DFT results

Formula, Space group, System, Theory, Remark, Effective mass of electrons [m₀], measured
Hg4ZnMgS6, "Cm, no. 8", -, r²SCAN, -, 0.09, -
BiAlO3, "P-3m1, no. 164", -, PBEsol, -, 0.37, -
CH6BF4N3, "R3m, no. 160", -, mTASK, -, 3.35, -
Sn2SeTe, "Cm, no. 8", +0.5% [100] uniaxial strain, MS0, doubtful: the gap is so narrow that the bands may be inverted, 0.17, -
Hg2Mg3S4Se, R3m, on the lattice of Pb2Mg3S4Se, r²SCAN, -, 0.14, -
Ne, "Fm-3m, no. 225", external pressure of 4.5 GPa, optB86b-vdW, -, 0.72, "Ne (solid, Fm-3m) at ambient pressure: electron mass 0.5 m_e (from Wannier series of methyl iodide impurity, impurity absorption spectra)"
BiAc2Li4Cs2Sb3, "Cm, no. 8", -, PBEsol, doubtful, 0.42, -
C7H7NO2S4, "P2_1/c, no. 14", external pressure of 1 GPa, PBEsol+D3(BJ), -, 3.26, -
NaClF, "I4/mmm, no. 139", "+1.6% (110) biaxial strain, out-of-plane dimension fixed", mBEEF, -, 1.23, -
TaLaBa2O6, "R-3, no. 148", +0.75% [1-100] uniaxial strain, HSE06, doubtful, 0.72, -
Rb3AgNa2Li2Te4, Fmm2, -, PBEsol, -, 0.23, -
K3SeF, "Pm-3m, no. 221", lattice parameters set to K3TeF values, PBEsol+D3(BJ), -, 0.29, -
PbBa2TeO6, "C2/m, no. 12", -, r²SCAN, doubtful, 0.42, -
SnLi8SiO8, "Amm2, no. 38", -, HSE06, -, 0.65, -
LiBSe2, "I-42d, no. 122", -0.5% [001] uniaxial strain, PBEsol, -, 0.40, -
WPb3O6, "Fm-3m, no. 225", external pressure of 3 GPa, r²SCAN, -, 0.39, -
ULi4Na2O6, "P-3m1, no. 164", -, r2SCAN+D3(BJ)-ATM, doubtful, 5.70, -
Rb3SiTe3, "C2/m, no. 12", -, PBEsol, -, 0.52, -
B1 SrO, -, "+3% (110) biaxial strain, out-of-plane dimension fixed", TASK, doubtful, 0.55, "unstrained SrO (Fm-3m): electron mass 0.77 m_e (polaron, Hall mobility)"
Zn2MgCa3N2As2, "Pm, no. 6", -, GLLB-SC, -, 0.17, -
cubic spinel Ge3N4, -, "(110) biaxial strain, ε = -1.6%", r²SCAN, -, 0.34, -
NbNaS2, "P-6m2, no. 187", -, LDA+SOC, -, 0.51, -
RuO4, "C2/c, no. 15", -, HSE06+D3, -, 2.35, -
wurtzite-derived Mg2PN3, -, -, SCAN, -, 0.40, -